Computed values

Calculations on cadmium occupying the gallium site at the boundary between the InAs layer and the underlying GaSb(001) (1.33×10¹⁴ cm⁻²) with DFT-r2SCAN yield an energy change on moving the impurity from the main interface site to the Ga site in the bulk of GaSb of 0.03 eV, a ΔE vs. main interface site (Ga site, GaSb atomic layer 8) of 0.03 eV, a relative energy E_rel at the gallium site in the 4th atomic plane of GaSb (main interface site as reference) of 0.03 eV and an E_rel (Ga site, GaSb atomic layer 2, main interface site = 0) of 0.00 eV.